Simulation summary

We ran LDA on Ru1 Ta1 V3 W1 [#44] and found that its electronic density of states near the Fermi level (within about 0.4 eV) is 0.712 states/eV per atom.
When Ag2 Al1 [#15] is calculated with PBEsol, the mean distance between the aluminum site and the 12 closest atoms is 2.833 Å.
We ran HSE06 on Al4 Bi4 Ga1 In1 P2 [#8] and found that its formation energy per atom is -0.2 eV per atom.
We ran PBEsol+DMFT on TiF2 [R3m] and found that its theoretical energy gap is 0.8 eV.
When ZnO [P63mc] is calculated with PBEsol, the volume per atom is 12 Å³ per atom.
We ran BEEF-vdW on Be2 Cd2 Hg1 S6 Zn1 [#8] and found that its volume per atom is 21 Å³ per atom.
When Co1 Cs2 Ni1 Pd1 S4 [#12] is calculated with LDA+U (remark: doubtful: it includes the strain energy of another functional's geometry), the Cs2Pd2CoS4–Cs2Ni2CoS4 mixing energy (Fmmm endmembers as reference) is 32.69 meV atom⁻¹.
We ran GFN1-xTB (tight binding) on Ge1 Si4 Sn1 [#8] and found that its volume per atom is 24 Å³ per atom.
When cubic Laves phase LaPt2 is calculated with HSE06, the electronic density of states near the Fermi level (within about 0.2 eV) is 0.266 states/eV per atom.
We ran LAK on Al2 As1 Bi3 In2 [#156] and found that its volume per atom is 35 Å³ per atom.
When Ge5STe4 [R3m] is calculated with HSE06 (remark: without LO-TO splitting), the highest optical phonon frequency at Γ is 298 cm⁻¹.
When HfZrCGe [P-6m2] is calculated with TM, the electronic density of states near the Fermi level (within about 0.2 eV) is 0.341 states/eV per atom.
We ran r2SCAN on Au2 Ba1 Ga2 Sn4 Sr1 [#38] (remark: doubtful) and found that its electronic density of states near the Fermi level (within about 0.2 eV) is 0.349 states/eV per atom.
When Al1 Fe4 Sn2 V1 [#166] is calculated with PET-OMat-S (machine-learned potential), the lowest zone-centre optic mode frequency (negative when imaginary) is 113.4 cm⁻¹.
We ran r2SCAN on Ir4SbAs3Se4 [R3] and found that its formation energy per atom is -0.6 eV per atom.
When rhombohedral EuOF is calculated with PBEsol, the volume per atom is 14 Å³ per atom.
When Al3 As1 N1 P1 [#44] (-3% biaxial strain in (001), no Poisson relaxation) is calculated with revTPSS, the energy relative to the unstrained structure is 25.75 meV atom⁻¹ and the average in-plane stress (tensile positive) is -8.481 GPa.
When Hg4 S2 Te3 Zn1 [#160] is calculated with Stillinger-Weber (force field), the elastic stiffness constant C44 is 16.35 GPa, the Poisson's ratio (Voigt–Reuss–Hill average) is 0.351, the polycrystalline longitudinal sound velocity is 3.106 km/s, the S-wave velocity of the polycrystalline material is 1.487 km/s and the Debye temperature Θ_D from the average sound velocity is 162.2 K.
Measurements on SnO2 (P42/mnm) find a band gap of 3.6 eV (n-type). When rutile SnO2 [P42/mnm] is calculated with vdW-DF3-opt1, the theoretical minimum direct band gap is 0.936 eV.
We ran B1WC on Ga2 Se2 Te1 [#109] (biaxial ε_∥ = +3%, (100) plane) and found that its theoretical minimum direct band gap is 2.305 eV.
We ran PBEsol on B1 Sb1 [#166] and found that its electronic density of states near the Fermi level (within about 0.2 eV) is 0.069 states/eV per atom.
When GaIn3As3Sb [Cm] is calculated with PET-OMat-S (machine-learned potential), the formation energy per atom is -0.2 eV per atom.
When α-NaFeO2-type SrHfN2 [#166] (biaxial ε_∥ = +2%, (0001) plane) is calculated with HSE06, the theoretical energy gap is 1.1 eV.
When In1 Lu1 Sc1 Zn1 [#139] is calculated with PBEsol, the formation energy per atom is -0.4 eV per atom.
We ran PBEsol on F6 Ni1 P1 Rb1 [#143] and found that its VRH shear modulus G is 3.15 GPa, its Hill-averaged Young's modulus is 8.41 GPa, its elastic stiffness constant C11 is 19.70 GPa, its elastic stiffness constant C12 is 12.61 GPa, its elastic stiffness constant C13 is 5.16 GPa and its elastic stiffness constant C33 is 6.80 GPa.
We ran PBEsol on ScHf2N2 [Immm] (on the lattice of ScTi2N2) and found that its e-ph coupling constant is 0.495 and its electron mean free path at room temperature is 5.503 nm.
When In1 Si1 Te3 [#162] (-1.6% uniaxial strain parallel to [1-100]) is calculated with r²SCAN+D3(BJ), the theoretical minimum direct band gap is 0.936 eV.
When Zn5SSe4 [I-4] is calculated with r2SCAN, the electron band mass is 0.14 m_e.
When Al1 Au3 Ga2 O6 [#12] (at the lattice parameters of Ag3AlGa2O6) is calculated with HSE06, the theoretical energy gap is 1.3 eV.
We ran SCAN+rVV10 on TiHfN2 [R-3m] and found that its electronic density of states near the Fermi level (within about 0.2 eV) is 0.382 states/eV per atom and its average electron speed at the Fermi level is 6.678 10⁵ m/s.
When As1 Cl3 F2 Fr2 O1 [#8] is calculated with HSE06, the theoretical energy gap is 3.7 eV.
We ran PBEsol+DMFT on Mn3 Ti1 V2 [#123] (at the lattice parameters of TiNb2Mn3) and found that its theoretical energy gap is 0.0 eV.